Cu3AgPb2Te6 (P1) | DFT-PBEsol | V/N: 30.0 Å³ per atom
TaTiW<sub>2</sub>Si<sub>4</sub>C<sub>8</sub> (Cm) | PET-OMAD-S (machine-learned potential) | lowest zone-center optical phonon frequency (negative if imaginary): 81.96 cm-1
CaMgSb (I4/mmm), uniaxially strained by -1% along [001] | PET-OMat-S (machine-learned potential) | E(ε) − E(0): 0.748 meV/atom | σ (uniaxial, tension positive): -0.884 GPa
HfRh<sub>4</sub>Cu<sub>2</sub>Si (P4/mmm) | MACE-MPA-0 (machine-learned potential) (remark: without LO-TO splitting) | top zone-centre optical mode: 287 cm-1
BeHgS3SeZn2 (Cm, monoclinic) | DFT-PBEsol | E<sub>form</sub>: -0.62 eV atom⁻¹
BaPbTa<sub>2</sub>O<sub>6</sub> (P4/mmm), biaxial ε<sub>∥</sub> = +2%, (001) plane | DFT-r2SCAN | lattice parameter a: 4.154 Å | unit-cell parameter c: 8.075 Å | mass density: 9.560 g/cm^3 | average nearest-neighbour interatomic distance: 2.216 Å | shortest Ta–neighbor distance in the first coordination shell: 2.008 Å | distance from Ta to its farthest first-shell neighbor: 2.077 Å
Nb<sub>3</sub>AlN<sub>2</sub> (P6<sub>3</sub>/mmc), biaxial ε<sub>∥</sub> = -2%, (0001) plane | r2SCAN+SOC | V/N: 13.0 Å³ per atom
Ca2MnSbO6 (C2/m), +3.6% shear strain between [001] and [010] | vdW-DF-cx+U (remark: not the ground state) | maximum local spin moment: 3.823 Bohr magnetons